At the DFT-HSE06 level, a defect pair of Li in an interstitial position and substitutional Al in Ge (germanium) (trigonal C_3v center with net charge 0, cell parameters taken from experiment) shows a Li-Al bond distance at the defect in the 64-site cell with one k-point of 2.519 Å and a mean Al–Ge distance over 4 neighbors of the defect Al atom in a 64-site cell with one k-point of 2.466 Å.